Calculations on PtCu2Al [I-4m2, tetragonal] (lattice fixed to that of PtNi2Al) with hybrid DFT (HSE06) (remark: without LO-TO splitting) yield a top optical phonon of 305 cm-1. Calculations on LaYCN2O2 [P3m1, trigonal] (at 20 GPa) with GW (G0W0 from PBE) yield a calculated smallest direct gap of 5.264 eV.